DFT results

amorphous InGaZnO4 of low density (4.75 g/cm³), O atom (bonded to 3 In and 1 Ga; 3.05 Å from the defect) at interstitial H (charge -1; as a hydroxyl; nearest metals Ga at 2.4 Å, Zn at 2.5 Å, In at 2.5 Å, Zn at 3.0 Å and In at 3.0 Å)
functional: r2SCAN meta-GGA
remark: such values missed their lab check; a learned potential made the glass; it may ionize in a larger cell; metals trap two of the electrons, and in HSE06 such forms are almost never as stable as charge +1
C_Q(¹⁷O): -3.05 MHz
asymmetry η$_{Q}$ of the quadrupole coupling tensor: 0.86

amorphous HfO2 between TiN(001) electrodes with 5.2 more O per nm², Hf atom (bonded to 6 O at 1.99 to 2.24 Å and 1 Cl at 2.90 Å; bonded to the added Cl; 3.0 Å into the amorphous HfO2 from the electrode's outer plane) at Cl on N's site (in the electrode's outer plane) in a stack
functional: r²SCAN ΔSCF
remark: atoms' shifts narrowly missed their lab check; one small model of the interface; the stack has a lower, rebuilt form; includes a wider rearrangement of the stack; atoms move off their sites; the shift's zero is unsure by a few tenths of an eV; the frozen core made Hf's shifts 21% too large in test molecules
Hf 4f XPS peak shift toward higher binding energy relative to the mean line of defect-free a-HfO$_{2}$ at 3–5.5 Å from the metal: 0.34 eV

Cu in Fm$\bar{3}$m, cubic, Ru–Ru solute pair (both atoms on Cu lattice sites), cell with 108 lattice sites, actual separation 2.42 Å, nominal site separation 2.53 Å, 4 mutual host neighbours
functional: r2SCAN meta-GGA
relaxation volume change ΔV$_{rel}$ on pairing: 0.0 Å³
maximum host-atom displacement: 0.09 Å
QTAIM atomic charge q(Ru): -0.19 e
nearest Ru–Cu separation: 2.57 Å
off-center displacement of Ru: 0.05 Å

elementary step SiHCH₃* + * → SiCH₃* + H* on Ru(0001)
functional: harmonic transition-state theory on rev-vdW-DF2
remark: this method missed its lab check on barriers
log10 of the site-normalized backward rate constant in s⁻¹ at unit coverages, 300 °C: 10.9

the gas-phase ion-pair formation e⁻ + WCp(CO) → WCp⁻ + CO⁺ + e⁻
functional: ωB97M-V//ωB97X-D3(BJ)
remark: not checked against measurements; a ground state's spin is unsure
thermochemical onset at 0 K: 15.73 eV

the Co adatom on Si-terminated fluorite CoSi2(311), ideal cut, lowest-energy termination
functional: RPBE + transition-state theory with r²SCAN vibrations
remark: the same calculation in r2SCAN missed its lab check on pure metals' adatoms; its lowest form is Si vacancy plus Si adatom plus Co adatom; the vibrations may not be converged with the k-points; the vibrations' electronic state is unsure; this ideal face wouldn't be stable in equilibrium
log10 of the defect diffusion coefficient along [0$\bar{1}$1] in cm²/s at 300 °C: -13.6
log10 surface mass diffusivity δD [cm³/s], stoichiometric crystal, [0$\bar{1}$1] direction, 100 °C: -33.1
log10 surface mass diffusivity δD [cm³/s], stoichiometric crystal, [0$\bar{1}$1] direction, 300 °C: -25.6
log10 surface mass diffusivity δD [cm³/s], stoichiometric crystal, [0$\bar{1}$1] direction, 400 °C: -23.4

EtOH adsorbed on bare monoclinic WO3(001), not dissociated, surface concentration 0.92E14 cm-2
functional: r²SCAN+rVV10
total Bader charge summed over the adsorbate atoms, net of nuclear charge: 0.08 e
vacuum level shift upon adsorption: -0.74 eV

non-crystalline Ga-Zn oxide of metal composition Ga:Zn = 1:5, Zn atom (bonded to 4 O; 3.70 Å from the defect) at an O vacancy (charge +2; the missing O was bonded to 4 Zn; nearest metals Zn at 2.4 Å, Zn at 2.5 Å, Zn at 2.5 Å, Zn at 2.7 Å and Zn at 3.6 Å)
functional: LAK on r²SCAN geometries
remark: such values missed their lab check; a learned potential made the glass
⁶⁷Zn NQCC (C_Q): 19.8 MHz

W in Im$\bar{3}$m, cubic, sulfur at an interstitial site, most favorable position, S 6-fold coordinated by W
functional: r2SCAN meta-GGA
S vibrational energy ħω (lowest of three modes, frozen host lattice): 45 meV
ħω_2 of S in the frozen host (ω$_{1}$ ≤ ω$_{2}$ ≤ ω$_{3}$): 45 meV
vibrational quantum hν of S in a rigid host (stiffest of three modes): 82 meV

Cr(CO)$_{6}$ on amorphous SiO$_{2}$ with 4.1 OH/nm², not dissociated, surface concentration 0.69E14 cm-2
functional: r²SCAN+rVV10
remark: one small patch, and a learned potential made the glass; the surface is metastable, as it has a lower form
surface distortion energy: 0.03 eV
adsorbate distortion energy: 0.04 eV
E$_{int}$ between the deformed adsorbate and surface: -0.81 eV
non-local dispersion part of the adsorption energy: -0.47 eV

surface-bound CH$_{2}$N on silicon-terminated Mo$_{3}$Si(110)
functional: r²SCAN+rVV10//rev-vdW-DF2
remark: the same calculation in rev-vdW-DF2 missed its lab check
formation energy relative to CH$_{4}$(g), NH$_{3}$(g) and H$_{2}$(g): 1.26 eV

interstitial O$_{2}$ molecule in a-GaZnO with Ga:Zn = 5:1, at a void-edge site hosting molecular O$_{2}$ (S = 1) at q = 0, neither O coordinated to a metal
functional: r2SCAN meta-GGA
remark: a learned potential made the glass; not checked against measurements, and a related check on crystals missed; one site in one model
transition level (0/2-) below E$_{c}$: 0.80 eV
acceptor level (0/-) below E$_{c}$: 0.98 eV
double acceptor level (-/2-) below E$_{c}$: 0.63 eV